Q: What does r²SCAN give for an In atom (neighbours O at 2.12, 2.12, 2.14, 2.15, 2.17 and 2.36 Å; nearest metal Zn at 3.13 Å) in amorphous mixed oxide of indium, gallium and zinc in the atomic proportions 1:3:2 (pristine, quenched model 2) (remark: not checked against measurements; a learned potential made the glass)?
A: The initial-state contribution to the In 1s binding energy shift from the average over In atoms in the defect-free film is -0.45 eV.

Q: What does r²SCAN give for an In atom (bonded to 6 O; 3.49 Å from the defect) at an O vacancy (charge +2; the missing O was bonded to 1 Ga and 3 Zn; nearest metals Ga at 2.1 Å, Zn at 2.2 Å, Zn at 2.3 Å, Zn at 2.7 Å and Zn at 3.2 Å) in amorphous mixed oxide of indium, gallium and zinc in the atomic proportions 2:1:2 (remark: not checked against measurements; a learned potential made the glass; includes a lasting rearrangement of the glass; without the cell's charged background, about 0.2 eV higher per unit of positive charge; with the core hole its sign may differ)?
A: The initial-state contribution to the In 1s binding energy shift from the average over In atoms in the defect-free film is 0.15 eV and the In 1s BE shift (initial state only, same atom, defective minus pristine) is 0.04 eV.

Q: What does r²SCAN give for an In atom (bonded to 6 O; 3.66 Å from the defect) at interstitial H (charge -1; as H on metal; nearest metals Zn at 1.7 Å, In at 1.9 Å, Zn at 2.6 Å, Ga at 2.8 Å and Ga at 3.0 Å) in InGaZnO4 quenched into the amorphous state at 270 K ps⁻¹ (remark: not checked against measurements; a learned potential made the glass; usually not the lowest form at this charge; without the cell's charged background, about 0.2 eV higher per unit of positive charge; with the core hole its sign may differ)?
A: The initial-state contribution to the In 1s binding energy shift from the average over In atoms in the defect-free film is 0.04 eV and the In 1s BE shift (initial state only, same atom, defective minus pristine) is -0.30 eV.

Task: estimate the r²SCAN result for an In atom (bonded to 5 O; 3.58 Å from the defect) at an O vacancy holding two H (charge +2; as one H on metal and a hydroxyl; the missing O was bonded to 4 In; nearest metals In at 2.1 Å, In at 2.5 Å, In at 2.8 Å, In at 2.9 Å and In at 3.5 Å) in am-In2O3 (remark: not checked against measurements; a learned potential made the glass; without the cell's charged background, about 0.2 eV higher per unit of positive charge; with the core hole its sign may differ).
Answer: initial-state contribution to the In 1s binding energy shift from the average over In atoms in the defect-free film 0.16 eV and In 1s BE shift (initial state only, same atom, defective minus pristine) 0.01 eV